Simulation summary

| Compound | Case | Theory | Remark | Result |
|---|---|---|---|---|
| antiferroelectric orthorhombic (Pbca) ZrO₂ doped with carbon at 1.56% of the anion sites and compensated by vacancies at 1.56% of the oxygen sites | stress-free, Zr32CO62 cell | r2SCAN+rVV10 | - | effective coordination number of Zr 6.7; mean bond length of Zr 2.150 Å; effective coordination number of O 3.4; mean bond length of O 2.148 Å; effective coordination number of C 3.9; mean bond length of C 2.152 Å |
| SrZrO₃ (perovskite, 8 f.u.) with W-for-Zr substitution (×1) and Sr vacancy (×1) | lowest arrangement found, stress-free, space group P1 | r2SCAN+rVV10 | not checked against measurements | effective coordination number of Zr 5.9; largest displacement of Zr from its ideal site 0.12 Å; mean bond length of W 1.930 Å; shortest bond of W 1.905 Å; effective coordination number of W 6; largest displacement of W from its ideal site 0.05 Å |